First-principles data

compound	space group	case	theory	remark	total spin magnetic moment of the cell [μB]	max. atomic spin moment m_s [μB]
monoclinic SnSiO₄	P2	antimony on the tin site (Sb_Sn) (site 2 of 2), 1 in 6	DFT (PBE)	-	1	0.204
trigonal Ga₄Te₃S	P3m1	bismuth on the sulfur site (Bi_S), 1 in 4	WC	doubtful: the moment doesn't fit the electron count, so bands are partly filled on this k-mesh	0.500	0.036
cubic tetracalcium trialuminate	I4̄3m	nitrogen on the oxygen site (N_O) (3-fold site), 7.69% N	DFT (PBEsol)	-	1	0.570
MgZnGeO4	Imma	neutral Mg vacancy, 28-atom cell	DFT (PBEsol)	-	2.001	0.318
tetragonal WMoO₆	P4mm	nitrogen on the oxygen site (N_O) (next to 1 W), 1 in 24	PBEsol+U	-	1	0.379
kesterite-type CZTSe	-	manganese on the copper site (Mn_Cu) (site 1 of 2), under +2.4% of biaxial strain in the (001) plane, 1 in 8	optB86b-vdW	doubtful: the moment doesn't fit the electron count, so bands are partly filled on this k-mesh	4.445	4.022
tetragonal AgInFe₄O₈	I4̄m2	neutral oxygen vacancy (V_O) (next to 1 Ag and 3 Fe), 28-atom cell	DFT (PBEsol)	doubtful: the moment doesn't fit the electron count, so bands are partly filled on this k-mesh	2.567	3.698
magnesiochromite (magnesium chromite)	-	neutral magnesium-on-chromium antisite defect (Mg_Cr), 28-atom cell	DFT (r2SCAN)	not the ground state	20	2.877